rev-vdW-DF2 gives an ordered monolayer of the alcohol C12H26O (R-OH → RO* + ½ H2, R = dodecyl) on (111) face of bare copper (molecular coverage 3.64 nm⁻², 1 per periodic cell) (remark: not checked against measurements) a per-molecule reaction energy ΔE_r (from the uncoated surface and gaseous reactant, ΔE_r < 0 favorable) of -1.18 eV, an areal reaction energy ΔE/A (uncoated surface and gas as reference, ΔE < 0 favorable) of -4.3 eV/nm² and a substrate work function before coating of 5.07 eV.